Formula	Case	Functional	Calculated widest band gap in the vicinity of the Fermi level [eV]	Calculated E_LUMO − E_HOMO [eV]
WSTe	sheet	DFT-HSE06	1.827	1.827